DFT results

With HSE, we obtain for Cu2Al3 in P-3m1 (uniaxial ε_[1-100] = +2.4%, ε⊥ = 0) a calculated bandgap energy of 0.00 eV.
With TM, we obtain for Ti3Ni in I4/mmm an electronic density of states near the Fermi level (within about 0.2 eV) of 1.425 states/eV per atom.
With GGA-PBEsol, we obtain for BaCrS2 in P4/nmm an electronic density of states near the Fermi level (within about 0.2 eV) of 0.144 states/eV per atom, a spin polarization near the Fermi level of 58.94 %, a largest atomic spin magnetic moment of 3.343 Bohr magnetons, a magnetocrystalline anisotropy K per atom (K > 0 for an easy axis) of 0.060 meV per atom, a magneto-crystalline anisotropy energy (MAE) per volume (positive values favour an easy axis) of 0.419 MJ/m³ and an orbital magnetic moment of the most magnetic element of -0.021 Bohr magnetons.
With r²SCAN, we obtain for ordered Ba0.5Sr0.5Al2S4 in C222 a calculated direct band gap of 4.235 eV.
With r²SCAN, we obtain for ordered Ba0.2Ca0.8Te0.6Se0.4 in Cm (+1.2% (010) biaxial strain) a V/N of 32.6 Å³/atom.
With HSE, we obtain for GaSe2 in P1 (+1.6% strain applied along the [100] axis) a maximum first-shell bond length around selenium of 2.511 Å.
Calculations on BaCaTi2O6 in Amm2 (+3% biaxial strain in the (010) plane, other dimensions held) with rigid-ion Morse (force field) (remark: doubtful) yield a total energy per atom referenced to zero strain of 25.37 meV per atom and a mean in-plane stress σ∥ (positive = tensile) of 10.40 GPa.
With HSE, we obtain for BaAg2 in Imma (lattice fixed to that of BaZn2) an elastic Debye temperature θD of 167.5 K.
Calculations on YTeSe2O in P4/nmm with GGA-PBEsol yield an electronic density of states near the Fermi level (within about 0.2 eV) of 0.148 states/eV per atom.
With GGA-PBEsol, we obtain for Be3HgZn3S7 in R3m a hole effective mass (harmonic mean over directions) of 0.723 m_e.
With r²SCAN, we obtain for SrScNi2Ga2 in P-3m1 an electronic density of states near the Fermi level (within about 0.2 eV) of 0.809 states/eV per atom, a Hill-averaged shear modulus GH of 25.63 GPa, a Hill-averaged Young's modulus of 68.70 GPa, an elastic constant C11 of 125.5 GPa, an elastic constant C12 of 59.62 GPa and an elastic constant C13 of 45.70 GPa.
Calculations on NaCl3 (sodium trichloride) in R-3m with HSE (remark: doubtful) yield a hole effective mass (harmonic mean over directions) of 2.283 m_e.
With HSE, we obtain for ZnPbSi4N2 in P-6m2 (lattice fixed to that of ZnPbGe4N2) an electronic density of states near the Fermi level (within about 0.2 eV) of 0.254 states/eV per atom.
Calculations on Ti2CrN in R3m with optPBE-vdW yield a V/N of 12.7 Å³/atom.
Calculations on MnRhCl6 in C2 (++− spin pattern) with GGA-PBEsol yield a net magnetic moment μ of 0.17 μB/atom.
Calculations on C18H10Cl2N2O4 in P21/c (at 3 GPa) with r²SCAN+D3(BJ) yield a maximum first-shell bond length around nitrogen of 1.084 Å and a change in cell volume of -11.42 %.
With MACE-MPA-0 (machine-learned potential), we obtain for LiSnCl3 (lithium tin trichloride) in P1 a bulk modulus K of 10 GPa.
With LDA, we obtain for Fe6CoNi5 in P2/m a net magnetic moment μ of 1.62 μB/atom.
Calculations on PdTe in P63mc with MS2 (remark: doubtful: it relaxed to a cell whose proportions differ from the given one's by over 8%) yield an electronic density of states near the Fermi level (within about 0.2 eV) of 0.800 states/eV per atom, a Fermi velocity averaged over the Fermi surface of 5.266 10⁵ m/s and a relative total energy (P63/mmc phase taken as zero) of 288.7 meV per atom.
Calculations on Cd3Pb5O8 in Cm with HSE yield a V/N of 18.3 Å³/atom.
With WC, we obtain for PbHg2SeTe2 in Cm a V/N of 35.4 Å³/atom.
With WC, we obtain for TiFe2Al in P4/mmm an electronic density of states near the Fermi level (within about 0.2 eV) of 1.253 states/eV per atom, a Fermi velocity averaged over the Fermi surface of 1.918 10⁵ m/s, a spin polarization near the Fermi level of -18.02 % and a largest atomic spin magnetic moment of 0.129 Bohr magnetons.
With r²SCAN, we obtain for SrMgPt4Sn2 in R-3m (+1% strain applied along the [0001] axis) a cell parameter a of 4.499 Å, a cell length c of 27.84 Å, a theoretical density of 11.53 g/cc, a ⟨dNN⟩ of 2.721 Å, a shortest Sr–X distance (X in the first shell) of 3.321 Å and a maximum first-shell bond length around strontium of 3.845 Å.
With LDA, we obtain for ordered In0.75Ga0.25As0.75P0.25 in P4/mmm (-2.4% (001) biaxial strain) an electronic density of states near the Fermi level (within about 0.2 eV) of 0.532 states/eV per atom.